Simulation summary

With PET-MAD-S 1.6 (machine-learned potential), we obtain for Ba4SnBr10 in I4/m a shear modulus (Hill average) of 9.91 GPa, a Young's modulus (Hill average) of 26.65 GPa, an elastic constant C11 of 48.32 GPa, an elastic constant C12 of 20.33 GPa, an elastic constant C13 of 16.99 GPa and an elastic constant C33 of 52.25 GPa.
With PET-MAD-S 1.6 (machine-learned potential), we obtain for Hf₄MgN₅ in Immm a shear modulus (Hill average) of 157.2 GPa, a Young's modulus (Hill average) of 383.9 GPa, a Poisson's ratio (Hill average) of 0.221, a longitudinal speed of sound in a polycrystal of 6.101 km/s, a transverse speed of sound in a polycrystal of 3.650 km/s and an elastic Debye temperature of 534.7 K.
With SevenNet-0 (machine-learned potential), we obtain for TiMoPt4Ag2 in P-4m2 a shear modulus (Hill average) of 58.35 GPa, a Young's modulus (Hill average) of 160.5 GPa, an elastic constant C11 of 283.0 GPa, an elastic constant C12 of 207.8 GPa, an elastic constant C13 of 180.2 GPa and an elastic constant C33 of 245.5 GPa.
Calculations on Ni₄PdPtFe₂ in Pmm2 with MACE-MPA-0 (machine-learned potential) yield a shear modulus (Hill average) of 90.70 GPa, a Young's modulus (Hill average) of 236.3 GPa, a Poisson's ratio (Hill average) of 0.303, a longitudinal speed of sound in a polycrystal of 5.454 km/s, a transverse speed of sound in a polycrystal of 2.901 km/s and an elastic Debye temperature of 416.0 K.
With PBEsol, we obtain for K2NaFeBr6 in Fm-3m (remark: not the ground state) a shear modulus (Hill average) of 4.92 GPa, a Young's modulus (Hill average) of 13.65 GPa, an elastic constant C11 of 37.27 GPa, an elastic constant C12 of 11.30 GPa, an elastic constant C44 of 2.22 GPa and a largest spin moment on one atom of 3.768 μB.
With rigid-ion Morse (force field), we obtain for Ti₂CaO₅ in P-1 a shear modulus (Hill average) of 58.55 GPa, a Young's modulus (Hill average) of 149.3 GPa, a Poisson's ratio (Hill average) of 0.276, a longitudinal speed of sound in a polycrystal of 7.261 km/s, a transverse speed of sound in a polycrystal of 4.042 km/s and an elastic Debye temperature of 577.4 K.
With PET-OMAD-S (machine-learned potential), we obtain for MgBa₂As₂ in Ibam a shear modulus (Hill average) of 16.34 GPa, a Young's modulus (Hill average) of 42.78 GPa, a Poisson's ratio (Hill average) of 0.309, a longitudinal speed of sound in a polycrystal of 3.521 km/s, a transverse speed of sound in a polycrystal of 1.851 km/s and an elastic Debye temperature of 195.7 K.
With PET-OMat-S (machine-learned potential), we obtain for Al₂CuCoAg₂Ti₂ in P-4m2 a shear modulus (Hill average) of 32.26 GPa, a Young's modulus (Hill average) of 89.32 GPa, an elastic constant C11 of 198.8 GPa, an elastic constant C12 of 67.66 GPa, an elastic constant C13 of 120.9 GPa and an elastic constant C33 of 144.7 GPa.
With PET-OMAD-S+D3(BJ) (machine-learned potential), we obtain for Zn₃CdTe₄ in I-42m a shear modulus (Hill average) of 20.90 GPa, a Young's modulus (Hill average) of 55.12 GPa, an elastic constant C11 of 68.15 GPa, an elastic constant C12 of 42.15 GPa, an elastic constant C13 of 41.88 GPa and an elastic constant C33 of 67.16 GPa.
Calculations on AgLi₂Sr in Cmcm with PBEsol yield a shear modulus (Hill average) of 10.89 GPa, a Young's modulus (Hill average) of 28.07 GPa, a Poisson's ratio (Hill average) of 0.288, a longitudinal speed of sound in a polycrystal of 3.264 km/s, a transverse speed of sound in a polycrystal of 1.781 km/s and an elastic Debye temperature of 201.4 K.
Calculations on Ag2CuAlTe4 in I-4 with PET-MAD-S 1.6 (machine-learned potential) yield a shear modulus (Hill average) of 8.75 GPa, a Young's modulus (Hill average) of 24.77 GPa, an elastic constant C11 of 55.18 GPa, an elastic constant C12 of 46.10 GPa, an elastic constant C13 of 44.47 GPa and an elastic constant C33 of 56.10 GPa.
Calculations on Co₃Al₃Ti₂ in R-3m (keeping the Ti₂Al₃Pt₃ lattice) with PET-OMat-S (machine-learned potential) yield a shear modulus (Hill average) of 42.13 GPa, a Young's modulus (Hill average) of 102.7 GPa, an elastic constant C11 of 142.5 GPa, an elastic constant C12 of 30.81 GPa, an elastic constant C13 of 33.04 GPa and an elastic constant C33 of 83.50 GPa.
Calculations on NbCo2Ag in Pm-3m with PET-OMat-S (machine-learned potential) yield a shear modulus (Hill average) of 49.68 GPa, a Young's modulus (Hill average) of 134.6 GPa, a highest zone-centre vibration of the computed cell of 278.2 cm⁻¹, an energy relative to the Fm-3m order of -26.53 meV/atom, a Poisson's ratio (Hill average) of 0.354 and a longitudinal speed of sound in a polycrystal of 4.868 km/s.
Calculations on antifluorite K2O in Fm-3m with SevenNet-0 (machine-learned potential) yield a shear modulus (Hill average) of 14.56 GPa, a Young's modulus (Hill average) of 36.96 GPa, an elastic constant C11 of 72.41 GPa, an elastic constant C12 of 3.81 GPa, an elastic constant C44 of 7.50 GPa and a Poisson's ratio (Hill average) of 0.269.
Calculations on AlAgBa₂ in R3m with PET-OMat-S (machine-learned potential) yield a shear modulus (Hill average) of 7.86 GPa, a Young's modulus (Hill average) of 21.12 GPa, an elastic constant C11 of 33.25 GPa, an elastic constant C12 of 19.61 GPa, an elastic constant C13 of 15.82 GPa and an elastic constant C33 of 33.81 GPa.
Calculations on HfAu₂BaSe₄ in I222 with PET-OMAD-S (machine-learned potential) yield a shear modulus (Hill average) of 5.96 GPa, a Young's modulus (Hill average) of 16.89 GPa, a Poisson's ratio (Hill average) of 0.416, a longitudinal speed of sound in a polycrystal of 2.304 km/s, a transverse speed of sound in a polycrystal of 0.875 km/s and an elastic Debye temperature of 98.10 K.